When the band of the O-H stretch of weakly hydrogen-bonded OH bonded to Si (one mode per cell) at the reacting site after the step O-H* + SiMe2(NMe2)2 → O-SiMe(NMe2)2* + CH4 on α-cristobalite SiO2(101) with 4.9 single silanols per nm² (1.6 nm² cell) is calculated with r2SCAN+rVV10 (remark: such values missed their lab check in r2SCAN+rVV10; the product may have lower forms; rough for a hydrogen-bonded group), the ν_anh (Morse estimate) is 3538 1/cm.